First-principles data

transition-state theory on rev-vdW-DF2//r2SCAN+rVV10 run on a-Al₂O₃ slab with 7.2 surface OH per nm², reaction O-H* + MoO2Cl2 → O-MoO2Cl* + HCl at a full inhibitor layer of ethanol (bound by EtOH + OH* → C2H5O* + H2O; 5.4 per nm²), less one molecule per cell,, lateral cell area 1.11 nm², under 10 Pa of gas (remark: not checked against measurements; one patch of a glass that a learned potential made; the slab has a lower form; with estimated vibrations) finished: log10 of the rate constant of the reaction from the adsorbed state in s⁻¹ (400 °C) = 8.2
transition-state theory on optB88-vdW//r2SCAN+rVV10 run on Ru (0001), bare, reaction Hf(OtBu)4 → Hf(OtBu)3* + OtBu* (Hf(OtBu)4 = tetrakis(tert-butoxo)hafnium) at a full inhibitor layer of ethanol (bound by EtOH → C2H5O* + ½ H2; 5.7 per nm²), less one molecule per cell,, lateral cell area 1.57 nm², under 10 Pa of gas (remark: not checked against measurements; from a constrained structure, not a true saddle; the inhibitors move aside, over an unknown barrier; with estimated vibrations) finished: log10 of the rate constant of the reaction from the adsorbed state in s⁻¹ (250 °C) = -20.7
transition-state theory on ωB97M-V//r2SCAN+rVV10 run on amorphous Si₃N₄ with 4.3 NH₂ and 4.3 NH per 100 Å² of surface, reaction Ru(tmm)(CO)3 → Ru(tmm)(CO)2* + CO (Ru(tmm)(CO)3 = tricarbonyl(trimethylenemethane)ruthenium) at a full inhibitor layer of benzoic acid (bound by PhCOOH + NH2* → C7H5O2* + NH3; 4.3 per nm²), less one molecule per cell,, lateral cell area 1.16 nm², under 10 Pa of gas (remark: not checked against measurements; a higher saddle may lie on the way; from a constrained structure, not a true saddle; its edge-sharing tetrahedra may be unusually reactive; one patch of a glass that a learned potential made; the slab has a lower form; with estimated vibrations) finished: log10 of the rate constant of the reaction from the adsorbed state in s⁻¹ (250 °C) = -13.5
transition-state theory on ωB97M-V//r2SCAN+rVV10 run on amorphous SiO2 with 4.1 OH per nm², reaction BuPO3H2 → O2P(OH)Bu* + H* (by O-H scission, opening one of the surface's Si-O bonds; BuPO3H2 = butylphosphonic acid), 1.45 nm² cell, gas at 10 Pa (remark: r2SCAN+rVV10 missed its lab check on sticking probabilities; an unconfirmed saddle; one patch of a glass that a learned potential made; the slab has a lower form; with estimated vibrations) finished: log10 of the rate constant of the reaction from the adsorbed state in s⁻¹ (250 °C) = 8.6
transition-state theory on HSE06-D3(BJ)//r2SCAN+rVV10 run on a-HfO₂ slab with 6.7 surface OH per nm², reaction O-H* + HfCl4 → O-HfCl3* + HCl at a full inhibitor layer of acetylacetone (enol) (bound by Hacac + OH* → C5H7O2* + H2O; 3.3 per nm²), lateral cell area 1.19 nm², under 10 Pa of gas (remark: not checked against measurements; from a constrained structure, not a true saddle; one patch of a glass that a learned potential made; the top may be a constrained point on the way into the layer; with estimated vibrations) finished: log10 of the rate constant of the reaction from the adsorbed state in s⁻¹ (250 °C) = 7.4
transition-state theory on optB88-vdW//r2SCAN+rVV10 run on clean TiN(100) surface, reaction Ru(PhEt)(Et-chd) → Ru(PhEt)* + Et-chd* (Ru(PhEt)(Et-chd) = (1-ethyl-1,4-cyclohexadiene)(ethylbenzene)ruthenium) at a full inhibitor layer of butanal (bound by butanal → C4H7O* + ½ H2; 5.6 per nm²), less one molecule per cell,, lateral cell area 1.78 nm², under 10 Pa of gas (remark: not checked against measurements; a structure isn't fully relaxed; from a constrained structure, not a true saddle; with estimated vibrations) finished: log10 of the rate constant of the reaction from the adsorbed state in s⁻¹ (250 °C) = -35.3
transition-state theory on rev-vdW-DF2//r2SCAN+rVV10 run on W (110), bare, reaction Mo(NtBu)2(NMe2)2 → Mo(NtBu)(NMe2)2* + NtBu* (Mo(NtBu)2(NMe2)2 = bis(tert-butylimido)bis(dimethylamido)molybdenum) at a full inhibitor layer of butanethiol (bound by BuSH → C4H9* + S* + ½ H2; 2.7 per nm²), lateral cell area 1.48 nm², under 10 Pa of gas (remark: not checked against measurements; from a constrained structure, not a true saddle; the inhibitors move aside, over an unknown barrier; with estimated vibrations) finished: log10 of the rate constant of the reaction from the adsorbed state in s⁻¹ (250 °C) = -12.8